With rev-vdW-DF2, we obtain for the reaction Al(Me-amd)(CH3)2* → Al(CH3)2* + Me-amd* on Ru(10-11) (Me-amd: N,N'-dimethylacetamidinate) (remark: this method missed its lab check) a forward activation barrier from the adsorbed reactant of 0.40 eV and a TS energy vs. gas-phase reactant of -2.71 eV.